Within MACE-MPA-0 (machine-learned potential), orthorhombic TaPt$_2$ [Immm, #71] (under 6 GPa) is found to have a frequency of the lowest Γ-point optical mode (negative values denote imaginary frequencies) of 95.98 cm-1.